{"formula": "ordered Ge0.5Si2.5N4", "sg": "I-4, #82", "case": "neutral Si monovacancy (V_Si) (site 1 of 2), 28-site supercell", "xc": "SCAN", "calculated widest DOS gap near the Fermi level EF [eV]": 2.647, "calculated HOMO-LUMO energy gap ΔEHL [eV]": 0.522}
{"formula": "CdClHO", "sg": "P6_3mc, #186", "case": "P incorporated on the O sublattice (P_O), 1 out of 8", "xc": "PBEsol", "calculated widest DOS gap near the Fermi level EF [eV]": 1.446, "calculated HOMO-LUMO energy gap ΔEHL [eV]": 0.000}
{"formula": "β-tritin tetranitride", "case": "neutral N interstitial (N_i), 28-site supercell", "xc": "PBE+D3", "calculated widest DOS gap near the Fermi level EF [eV]": 0.391, "calculated HOMO-LUMO energy gap ΔEHL [eV]": 0.000, "experiment": "undoped Sn3N4 (γ, spinel, Fd-3m): band gap 1.55 eV"}
{"formula": "trisilicon tetranitride", "sg": "I4_1/amd, #141", "xc": "HSEsol", "calculated widest DOS gap near the Fermi level EF [eV]": 4.670, "calculated HOMO-LUMO energy gap ΔEHL [eV]": 4.670, "experiment": "Si3N4 (amorphous): band gap 5.0 eV (298 K)"}